## Mo2WSe6 (Cm)
rev-vdW-DF2 results
remark: doubtful
average electron effective mass: 0.58 m_0

## Ti2PtS4Se2 (Cm)
rev-vdW-DF2 results
remark: doubtful: the gap is so narrow that the bands may be inverted
average electron effective mass: 1.03 m_0

## Pb8SeSTe6 (P-1)
mBJ results
remark: doubtful
average electron effective mass: 0.18 m_0

## InLuI6 (C2)
mBEEF results
remark: doubtful
average electron effective mass: 1.66 m_0

## ZnHg2Cd2Se4S (Cm)
DFT-r2SCAN results
average electron effective mass: 0.05 m_0

## CrAsTe (Pca2_1)
DFT (LDA) results
average electron effective mass: 0.35 m_0

## Ba2SbH (P4/nmm)
mBEEF results
average electron effective mass: 0.28 m_0

## CdKFBr2 (P2_1/m)
DFT-PBEsol results
average electron effective mass: 0.39 m_0

## SnCu2Cl6 (R-3)
rVV10 results
remark: doubtful: the gap is so narrow that the bands may be inverted
average electron effective mass: 0.21 m_0

## Zn2Cd4BeMgTe8 (Cm)
DFT-HSE06 results
average electron effective mass: 0.13 m_0

## Ga2GeSe (I-42d)
DFT-PBEsol results
average electron effective mass: 0.02 m_0

## ScSiSe3 (R-3), sheet, 4 layers
r2SCAN+D3(BJ) results
average electron effective mass: 0.61 m_0

## VCs2OF5 (I4mm)
AM05 results
remark: doubtful
average electron effective mass: 9.03 m_0

## AlGaTe5 (I-4)
r2SCAN+D3(BJ) results
average electron effective mass: 0.44 m_0

## Mo5Se8Te2 (Cm)
r2SCAN+D3(BJ) results
remark: doubtful
average electron effective mass: 0.63 m_0

## Al6PAs5 (C2)
DFT-PBEsol results
average electron effective mass: 0.30 m_0

## RuFeSrO6 (P312)
MGGAC results
remark: doubtful
average electron effective mass: 3.54 m_0

## ZnSnSSe (P3m1)
HISS results
average electron effective mass: 0.57 m_0

## OsRb2O4 (I-42m)
DFT-PBEsol results
average electron effective mass: 2.94 m_0

## Sn2Ti2ZrS10 (C2/m), two-dimensional crystal, 2 monolayers
DFT (LDA) results
average electron effective mass: 0.53 m_0

## Mg5STe3Se (Cm)
DFT-r2SCAN results
average electron effective mass: 0.24 m_0

## Sb2SSeTe (C2/m), two-dimensional crystal, 2 monolayers
rVV10 results
remark: doubtful: the gap is so narrow that the bands may be inverted
average electron effective mass: 0.11 m_0

## Ca2ZnO3 (Immm)
r2SCAN+D3(BJ)-ATM results
average electron effective mass: 0.38 m_0

## Al2GaB2P5 (Imm2)
DFT-r2SCAN results
remark: doubtful
average electron effective mass: 0.35 m_0